DFT results

According to HSE06, Ta on Hf's site next to Zr on Hf's site in monoclinic HfO2 (P21/c) (charge 0, spin 1/2, about C1 symmetry, nucleus: O with 1 Ta at 2.01 Å and 2 Hf at 2.08 to 2.13 Å, 2.01 Å from the atom with the most spin) has a net p spin on the atom (in its PAW sphere) of -0.001 electrons.